DFT results

PbSnO2, nanosheet, +1.6% biaxial strain in its plane | PBE | VBM depth below vacuum: 4.57 eV
ordered MoS0.5Se1.5, nanosheet, +1.5% uniaxial strain along a shortest lattice vector | LAK (remark: doubtful) | VBM depth below vacuum: 5.46 eV
ordered Sn0.5Ge0.5Bi2Se4, nanosheet | r2SCAN (remark: doubtful) | VBM depth below vacuum: 5.84 eV
Cu2WS4, nanosheet | r2SCAN | VBM depth below vacuum: 5.85 eV
ordered ZrS0.25Se1.75, nanosheet | HSE06@PBE | VBM depth below vacuum: 6.13 eV
SnPtSe4, nanosheet | rVV10 | VBM depth below vacuum: 5.51 eV
GeBi2Te4, nanosheet | r2SCAN (remark: doubtful) | VBM depth below vacuum: 5.35 eV
CdI2, sheet, +2.25% biaxial strain in its plane | PBE | VBM depth below vacuum: 6.54 eV
ScSnSbS4, nanosheet | AM05 (remark: doubtful) | VBM depth below vacuum: 5.32 eV